According to r2SCAN, cleavage along a (100) plane doped with P at Si sites in elemental silicon [Fd3̄m, cubic] (1.69 P atoms/nm² (1 per 4 primitive surface cells), charge-neutral supercell, cleaved between atomic layers 1.36 Å apart, P on the relaxed cleavage surface) (remark: on a k-mesh that may miss the band edges) has a calculated band gap Eg of the slab (surface states included) of 0.19 eV.
At the r2SCAN level, the (0001) surface of trisilicon tetranitride [P6₃/m, hexagonal] (β-Si3N4-type structure, 17.4 Å slab, relaxed in the 1×1 cell, cut between atomic planes 1.45 Å apart, with Si and N outermost on both sides) (remark: may depend on the slab's thickness; on a k-mesh that may miss the band edges) shows a calculated band gap Eg of the slab (surface states included) of 3.12 eV.
According to r2SCAN, the recoil ejection of OH from the surface of rearranged form of amorphous InGaZnO4 with OH (kick along the outward normal to the group OH as a whole, which has 1 O-Ga bond to the surface and whose O lies 1.33 Å below the highest atom, 1.16 nm² cell at 0 K) (remark: a learned potential made the glass; on a coarse k-mesh that may miss the band edges) has a calculated slab band gap before the recoil of 1.93 eV.
At the r2SCAN level, the (101̄1) surface of aluminium oxide [R3̄c, rhombohedral] (corundum-type, slab thickness 15.7 Å, 1×1 cell, relaxed, cut across a 0.44 Å interlayer spacing, O termination on both faces) (remark: on a k-mesh that may miss the band edges) shows a calculated band gap Eg of the slab (surface states included) of 4.66 eV.
According to r2SCAN, the recoil ejection of MoO from the surface of monolayer of MoS2, then modified (S replaced by O: 2.9 per nm²) (kick along the outward normal to the group MoO as a whole with ligands that it shared with its neighbours, which has 4 Mo-S, 1 Mo-O and 2 O-Mo bonds to the surface and whose Mo lies 1.66 Å below the highest atom, 1.40 nm² cell at 0 K) (remark: on a coarse k-mesh that may miss the band edges) has a calculated slab band gap before the recoil of 1.80 eV.
According to r2SCAN, the (101̄1) surface of carborundum [P6₃mc, hexagonal] (4H polytype, 15.5 Å slab, relaxed in the 1×1 cell, cut between atomic planes 0.48 Å apart, with Si outermost on one side and C on the other) (remark: may depend on the slab's thickness; on a k-mesh that may miss the band edges) has a calculated band gap Eg of the slab (surface states included) of 0.44 eV.
According to r2SCAN, the (1 1 0) surface of calcium difluoride [Fm3̄m, cubic] (fluorite-type structure, 15.4 Å slab, with a stepped cut in a cell of 3.84 × 10.87 Å) (remark: on a k-mesh that may miss the band edges) has a calculated band gap Eg of the slab (surface states included) of 7.06 eV.